Calculated properties

We ran LDA (VWN) on the Sn2In6Mg (10-10) surface [#164] (slab thickness = 9.0 Å) (remark: doubtful) and found that its electronic DOS in a window of about ±0.2 eV centered on the Fermi energy is 0.367 states/eV per atom. When the CoNbP (10-10) surface [#189] (slab thickness = 20.8 Å) is calculated with r2SCAN meta-GGA, the electronic DOS in a window of about ±0.2 eV centered on the Fermi energy is 0.902 states/eV per atom. When the PdRhSrP2 (100) surface [#119] (slab thickness = 4.1 Å) is calculated with r2SCAN meta-GGA, the electronic DOS in a window of about ±0.2 eV centered on the Fermi energy is 0.599 states/eV per atom. When a sheet of Nb2CSSe [P3m1] (1 layer) is calculated with rVV10, the electronic DOS in a window of about ±0.2 eV centered on the Fermi energy is 0.246 states/eV per atom. When the AlIn2Sb3 (100) surface [#59] (slab thickness = 7.5 Å) is calculated with GGA-PBEsol, the electronic DOS in a window of about ±0.2 eV centered on the Fermi energy is 0.437 states/eV per atom. When the CuAuSr2 (010) surface [#11] (slab thickness = 8.9 Å) is calculated with r2SCAN meta-GGA, the electronic DOS in a window of about ±0.2 eV centered on the Fermi energy is 0.458 states/eV per atom. When YAsO [#44] is calculated with DFT-LDA, the electronic DOS in a window of about ±0.2 eV centered on the Fermi energy is 0.184 states/eV per atom. When the Ni5Co4 (100) surface [#139] (slab thickness = 3.7 Å) is calculated with GGA-PBEsol, the electronic DOS in a window of about ±0.2 eV centered on the Fermi energy is 1.407 states/eV per atom, the spin polarisation near the Fermi level is -74.81 % and the maximum spin magnetic moment on a single atom is 1.930 Bohr magnetons. When the InCo2Nb2 (100) surface [#127] (slab thickness = 3.5 Å) is calculated with r2SCAN meta-GGA, the electronic DOS in a window of about ±0.2 eV centered on the Fermi energy is 0.853 states/eV per atom, the spin polarisation near the Fermi level is 44.17 % and the maximum spin magnetic moment on a single atom is 1.700 Bohr magnetons. We ran GGA-PBEsol on the Cu2PtFe (110) surface [#99] (slab thickness = 9.5 Å) and found that its electronic DOS in a window of about ±0.2 eV centered on the Fermi energy is 0.661 states/eV per atom, its spin polarisation near the Fermi level is -40.02 % and its maximum spin magnetic moment on a single atom is 3.025 Bohr magnetons. When the Zn2AgAu2Sr (10-10) surface [#164] (slab thickness = 7.7 Å) is calculated with HSE06 hybrid DFT, the electronic DOS in a window of about ±0.2 eV centered on the Fermi energy is 0.309 states/eV per atom. When a (10-10) film of Rh3MgCa2 (film thickness ~10 Å, plane indexed on the ordered lattice, Ba replacing the outermost Ca atoms) is calculated with r2SCAN meta-GGA, the electronic DOS in a window of about ±0.2 eV centered on the Fermi energy is 0.690 states/eV per atom. We ran GGA-PBEsol on Au4Sc [#87] and found that its electronic DOS in a window of about ±0.2 eV centered on the Fermi energy is 0.274 states/eV per atom. When In2FeS4 [#121] is calculated with r2SCAN meta-GGA, the electronic DOS in a window of about ±0.2 eV centered on the Fermi energy is 0.076 states/eV per atom, the spin polarisation near the Fermi level is -100 % and the maximum spin magnetic moment on a single atom is 3.338 Bohr magnetons. We ran r2SCAN meta-GGA on the NiRu4Y5 (101) surface [#123] (slab thickness = 13.2 Å) and found that its electronic DOS in a window of about ±0.2 eV centered on the Fermi energy is 0.625 states/eV per atom. We ran GGA-PBEsol on the Ti2Zr2Hf3N7 (100) surface [#12] (slab thickness = 9.8 Å) and found that its electronic DOS in a window of about ±0.2 eV centered on the Fermi energy is 0.390 states/eV per atom.